Computed values

DFT (r2SCAN) gives the (10-10) surface of Pb2Sn2S3Se in R-3m (3.6 Å film) an ionization energy of 4.55 eV.

r2SCAN+rVV10 gives the (100) surface plane of AgZnAsO4 in I-4, #82 (5.0 Å film) an ionization energy of 6.67 eV.

optPBE-vdW predicts that the (100) surface plane of InGa3Al2N6 in C2, #5 (14.4 Å film) has an ionization energy of 5.89 eV.

r2SCAN+SOC gives the (110) surface plane of Cs2HgF6 in Fm-3m, #225 (6.4 Å film) an ionization energy of 7.41 eV.